Calculated properties

With r²SCAN, we obtain for CuAlGaS3Br in No. 8 an average high-frequency dielectric constant of 5.378 and a directionally averaged long-wavelength refractive index of 2.319.